Sr3Pr4O9 [P-3m1]
functional: r2SCANh
theoretical density: 6.08 g/cm3
formation energy ΔE_cp relative to the most competing phases: 22 meV per atom